Computed values

formula	symmetry	case	method	remark	result
ordered FrCs0.5K1.5Br3	#12	-	GGA-PBEsol	-	average high-frequency dielectric constant 2.711; long-wavelength index of refraction (isotropic average) 1.647
ordered ZnS0.6Te0.4	#5	-	r²SCAN	-	average high-frequency dielectric constant 6.527; long-wavelength index of refraction (isotropic average) 2.555
SrPbCl4	P4/mmm	-	r²SCAN	-	average high-frequency dielectric constant 3.484; long-wavelength index of refraction (isotropic average) 1.867; signed birefringence (n_ε − n_ω) -0.032
Bi2InTe4Cl	#12	-	GGA-PBEsol	doubtful	average high-frequency dielectric constant 18.63; long-wavelength index of refraction (isotropic average) 4.317
ordered Cs0.5Rb0.5BrF	#107	-	r2SCAN+D4	-	average high-frequency dielectric constant 2.736; long-wavelength index of refraction (isotropic average) 1.654; signed birefringence (n_ε − n_ω) 0.400
CsAgOsO4	I-4	on the lattice of CsNaOsO4	r2SCAN+D3(BJ)	doubtful	average high-frequency dielectric constant 3.504; long-wavelength index of refraction (isotropic average) 1.872
NaBaAgSnTe3S	#1	-	GGA-PBEsol	doubtful	average high-frequency dielectric constant 8.949; long-wavelength index of refraction (isotropic average) 2.992
Ag2HgO4	I41/a	-	GGA-PBEsol	doubtful	average high-frequency dielectric constant 11.56; average κ_L at room temperature 3.388 W m-1 K-1; 300 K lattice thermal conductivity (LTC) transverse to the c axis 3.167 W m-1 K-1; phonon thermal conductivity along the c-axis at room temperature 3.829 W m-1 K-1; isotopically pure lattice thermal conductivity κ_pure at room temperature, averaged over x, y and z 3.400 W m-1 K-1; long-wavelength index of refraction (isotropic average) 3.400
ZnSnSeO6	#149	-	LDA	doubtful	average high-frequency dielectric constant 4.716; long-wavelength index of refraction (isotropic average) 2.172
SrAlInSnO6	#146	-1% biaxial strain in the (11-20) plane	r2SCAN+D3(BJ)	-	average high-frequency dielectric constant 3.214; long-wavelength index of refraction (isotropic average) 1.793
BaSr2Al2MoO9	P-3m1	-	r²SCAN	-	average high-frequency dielectric constant 4.644; long-wavelength index of refraction (isotropic average) 2.155
NbIrPb	#216	-	GGA-PBEsol	doubtful	average high-frequency dielectric constant 24.23; long-wavelength index of refraction (isotropic average) 4.923